First-principles data

FeSi3 in Cmmm by r²SCAN → volume 13.4 Å³ per atom
Sb2SiSe5 in Cmc21, orthorhombic by r2SCAN+rVV10 → volume 30.5 Å³ per atom